With DFT (r2SCAN), we obtain for Ge<sub>3</sub>Se<sub>2</sub>S in #38 a near-Fermi-level density of states (DOS, window half-width ≈ 0.2 eV) of 0.067 states/eV per atom.
With DFT (r2SCAN), we obtain for Al<sub>5</sub>Ti<sub>4</sub>Cu in #123 a near-Fermi-level density of states (DOS, window half-width ≈ 0.2 eV) of 0.653 states/eV per atom, a G<sub>VRH</sub> of 77.61 GPa, a Hill Young's modulus E<sub>H</sub> of 192.4 GPa, a stiffness matrix element C11 of 217.0 GPa, a stiffness matrix element C12 of 61.77 GPa and a stiffness matrix element C13 of 94.87 GPa.
With DFT (r2SCAN), we obtain for LaN in Fm-3m (on the lattice of ThN) a near-Fermi-level density of states (DOS, window half-width ≈ 0.2 eV) of 0.117 states/eV per atom, a G<sub>VRH</sub> of 78.12 GPa, a Hill Young's modulus E<sub>H</sub> of 203.4 GPa, a stiffness matrix element C11 of 298.8 GPa, a stiffness matrix element C12 of 107.4 GPa and a stiffness matrix element C44 of 68.20 GPa.
With BEEF-vdW, we obtain for ZnAg<sub>2</sub>IrSc<sub>4</sub> in #166 a near-Fermi-level density of states (DOS, window half-width ≈ 0.2 eV) of 0.745 states/eV per atom.